Within r²SCAN, the (110) surface of KV4O8 (space group I4/m) (ending in half a plane of K over O) is found to have an outer atoms move out from slab middle (K) of -0.33 Å.
Within r²SCAN, a V$_2$CuAg$_2$BaO$_8$(010) slab (space group P$\bar{1}$) (O termination above O, Ag and AgVO) is found to have an outer atoms move out from slab middle (O) of -0.61 Å.
Within r2SCAN+rVV10, the (0001) surface of 1T-TaSe2 (space group P-3m1) (ending in Se over Ta) is found to have an outer atoms move out from slab middle (Se) of 0.01 Å.
Within r²SCAN, a TaBa$_2$Li$_3$N$_4$(10$\bar{1}$) slab (space group C2/c) (Ba termination above N) is found to have an outer atoms move out from slab middle (Ba) of -0.10 Å.
an InY$_3$N(111) slab (space group Pm$\bar{3}$m) (half a layer of N termination above Y$_3$In) was studied in r²SCAN, where its outer atoms move out from slab middle (N) equals -0.45 Å.
Within r²SCAN, a V$_2$NbB$_4$(001) slab (space group Immm) (V termination above B) is found to have an outer atoms move out from slab middle (V) of -0.08 Å.
a Sn$_2$Cu$_2$Sr(001) slab (space group C2/m) (Sn termination above Cu) was studied in r²SCAN, where its outer atoms move out from slab middle (Sn) equals -0.21 Å.
The (112) surface of D022 VPt3 (space group I4/mmm) (ending in VPt3 over VPt3) was studied in r²SCAN, where its outer atoms move out from slab middle (Pt) equals -0.01 Å and its outer atoms move out from slab middle (V) equals -0.13 Å.
Within r2SCAN+rVV10, a rhombohedral antimony telluride(0001) slab (space group R$\bar{3}$m) (Te termination above Sb) is found to have an outer atoms move out from slab middle (Te) of 0.00 Å.
Within r²SCAN, a SnRuMn$_2$(112) slab (space group I$\bar{4}$m2) (SnRuMn2 termination above SnRuMn2) is found to have an outer atoms move out from slab middle (Sn) of 0.27 Å, an outer atoms move out from slab middle (Mn) of 0.00 Å and an outer atoms move out from slab middle (Ru) of -0.22 Å.
a Ti$_3$K$_4$S$_{14}$(20$\bar{1}$) slab (space group C2/c) (half a layer of K$_2$S$_4$ termination above S, Ti, S, S, S, K, S, Ti, S, K, S, S, S, Ti, S, K$_2$S$_4$ and S) was studied in r²SCAN, where its outer atoms move out from slab middle (K) equals -0.44 Å.
a SnBi$_{12}$O$_{20}$(110) slab (space group I23) (half a layer of Bi termination above 3 O) was studied in r²SCAN, where its outer atoms move out from slab middle (Bi) equals -0.29 Å.
The (110) surface of NbFeSb (space group F-43m) (ending in NbFeSb over NbFeSb) was studied in r²SCAN, where its outer atoms move out from slab middle (Nb) equals -0.13 Å, its outer atoms move out from slab middle (Fe) equals -0.17 Å and its outer atoms move out from slab middle (Sb) equals 0.18 Å.
Within r²SCAN, the (100) surface of AgPdF6 (space group P-1) (ending in F over 2 F) is found to have an outer atoms move out from slab middle (F) of -0.05 Å.
Within r²SCAN, the (101) surface plane of chromium phosphide (CrP) (space group Pnma) (P termination above CrP) is found to have an outer atoms move out from slab middle (P) of -0.01 Å.
The (001) surface of Ba2PdO3 (space group Immm) (ending in O over Ba) was studied in r²SCAN, where its outer atoms move out from slab middle (O) equals -0.02 Å.
Within r²SCAN, a BaSeF$_6$(01$\bar{1}$2) slab (space group R$\bar{3}$m) (F termination above 2 F) is found to have an outer atoms move out from slab middle (F) of -0.07 Å.
a Cr$_3$Cu$_2$GeS$_8$(0001) slab (space group R$\bar{3}$m) (half a layer of Ge termination above Cu) was studied in r²SCAN, where its outer atoms move out from slab middle (Ge) equals 0.03 Å.
Within r2SCAN+rVV10, a C$_{16}$H$_{12}$CoN$_6$S$_2$(100) slab (space group C2/c) (half a layer of H termination above H, C, C, H, C, C, half a layer of H and C) is found to have an outer atoms move out from slab middle (H) of -0.06 Å.
Within r2SCAN+U, a VMgLa$_2$O$_6$(0001) slab (space group R$\bar{3}$) (half a layer of Mg termination above LaO$_3$) is found to have an outer atoms move out from slab middle (Mg) of -0.28 Å.
The (101) surface of Tl2Fe3S4 (space group Ibam) (ending in S over S) was studied in r²SCAN, where its outer atoms move out from slab middle (S) equals 0.10 Å.
The (001) surface of C5H16Cl2MgO9P2 (space group P-1) (ending in H over half a plane of H and H) was studied in r2SCAN+rVV10, where its outer atoms move out from slab middle (H) equals -0.11 Å.
a LaAgSe$_2$O$_8$(010) slab (space group P$\bar{1}$) (O termination above O and AgO) was studied in r²SCAN, where its outer atoms move out from slab middle (O) equals -0.11 Å.
The (100) surface of Al (space group Im-3m) (ending in Al over Al) was studied in r²SCAN, where its outer atoms move out from slab middle (Al) equals 0.04 Å.
an AlGa$_4$Fe(101) slab (space group I4/mcm) (half a layer of Ga$_2$Al termination above Ga) was studied in r²SCAN, where its outer atoms move out from slab middle (Al) equals -0.10 Å.
ErCu₄Au(110) surface (space group F4̄3m) (outermost layer half a layer of Cu, subsurface ErCu₂Au) was studied in r²SCAN, where its outer atoms move out from slab middle (Cu) equals -0.16 Å.
Within r²SCAN, a MoYN$_3$(010) slab (space group C2/c) (2 N termination above Y) is found to have an outer atoms move out from slab middle (N) of -0.23 Å.
Within r²SCAN, the (111) surface of orthorhombic Mn2B (space group Fddd) (ending in Mn over 2 Mn) is found to have an outer atoms move out from slab middle (Mn) of 0.07 Å.
Within r²SCAN, an AuMg$_4$Sr(100) slab (space group Pmma) (half a layer of Mg termination above Mg and SrMgAu) is found to have an outer atoms move out from slab middle (Mg) of -0.13 Å.
a Sb$_2$TeSe$_5$(010) slab (space group Cmcm) (2 Se termination above 2 Se and 2 Sb) was studied in r2SCAN+rVV10, where its outer atoms move out from slab middle (Se) equals 0.08 Å.
Within r²SCAN, an Al$_8$ZnNi$_6$(11$\bar{2}$6) slab (space group R$\bar{3}$) (Al8ZnNi6 termination above Al8ZnNi6) is found to have an outer atoms move out from slab middle (Ni) of -0.09 Å and an outer atoms move out from slab middle (Zn) of 0.17 Å.
Within r²SCAN, the (001) surface of Zr2Ni7 (space group C2/m) (ending in 2 Ni over Zr) is found to have an outer atoms move out from slab middle (Ni) of -0.06 Å.